CPSn₂Ti₄ (P-3m1), superlattice with 1/1 periodicity | r2SCAN | density: 5.981 g/cm3 | mean nearest-neighbor separation: 2.438 Å | lattice parameter a: 3.281 Å | c: 14.05 Å | average distance from P to its 6 nearest neighbors: 2.375 Å | average distance from C to its 6 nearest neighbors: 2.180 Å
ordered PbSnTe₀.₅S₀.₅Se (Cm), superlattice with 1/1 periodicity | r²SCAN+rVV10 | density: 7.007 g/cm3 | mean nearest-neighbor separation: 2.763 Å | lattice parameter a: 14.90 Å | b-axis length: 4.288 Å | c: 8.891 Å | cell angle beta (conventional cell): 126.0 °
Cu₂Ni₂RhTi (Imm2), superlattice with 1/1 periodicity | r2SCAN | density: 9.023 g/cm3 | mean nearest-neighbor separation: 2.459 Å | lattice parameter a: 4.658 Å | b-axis length: 4.717 Å | c: 6.622 Å | average distance from Cu to its 6 nearest neighbors: 2.338 Å
AgCuN₄P₂ (I-4), superlattice with 1/1 periodicity | HSE06 | density: 5.823 g/cm3 | mean nearest-neighbor separation: 1.792 Å | lattice parameter a: 4.686 Å | c: 7.517 Å | average distance from Cu to its 4 nearest neighbors: 2.235 Å | average distance from Ag to its 4 nearest neighbors: 2.294 Å